First-principles data

When interstitial C in Zr5NbC6 (space group C2/m) is calculated with DFT-r2SCAN, the change in total magnetic moment of the cell on adding one C atom is 0.00 Bohr magnetons. When an interstitial carbon atom in Mo$_3$Zn$_2$N (space group P4$_1$32, cubic) is calculated with DFT-r2SCAN, the change in total magnetic moment of the cell on adding one C atom is 0.00 Bohr magnetons.